Calculated properties

amorphous InGaZnO4 with 6.9 OH per nm², surface Ga atom (bonded to 3 O, and to C of the adsorbate; 1.1 Å below the adsorbate-free surface's top heavy atom) beside intact adsorbed CF2, coverage 0.86 per nm²
functional: r²SCAN+rVV10
remark: one small patch, and a learned potential made the glass; the surface is metastable, as it has a lower form; a bond of the surface opens
shortest bond length Ga-O: 1.81 Å
longest bond length Ga-O: 1.93 Å
bond length Ga-C (to the adsorbate): 2.01 Å

pristine (010) facet of β-phase Ga2O3, surface Ga atom (bonded to 3 O, and to O of the adsorbate; 0.2 Å below the adsorbate-free surface's top heavy atom) beside reacted acetylacetone (enol) (split into C5H7O2 (on Ga) and H (on O)), surface coverage 0.73 nm⁻²
functional: r²SCAN+rVV10
remark: the surface is metastable, as it has a lower form; other products may be lower
shortest bond length Ga-O: 1.76 Å
longest bond length Ga-O: 1.85 Å
bond length Ga-O (to the adsorbate): 1.93 Å